Calculated properties

Al1 Cd1 Mg1 N5 Si2 (#1)
functional: HSE
magnetic moment: 0.00 μB per atom